Task: estimate the AM05 result for SrReF6 [R-3m].
Answer: largest spin moment on one atom 1.409 μB

Task: estimate the GGA-PBEsol result for YUO4 [P4/mmm] (+0.8% biaxial strain parallel to (001)).
Answer: largest spin moment on one atom 1.074 μB, energy relative to the unstrained cell 2.224 meV/atom and mean in-plane stress, positive in tension 3.814 GPa

Task: estimate the vdW-DF-cx result for Cs2RbCuF6 [Fm-3m].
Answer: largest spin moment on one atom 1.050 μB

Task: estimate the GGA-PBEsol result for EuPt4Ag [F-43m] (remark: not the ground state).
Answer: largest spin moment on one atom 6.554 μB, Poisson's ratio (Hill average) 0.309, longitudinal speed of sound in a polycrystal 4.143 km/s, transverse speed of sound in a polycrystal 2.180 km/s and elastic Debye temperature 278.5 K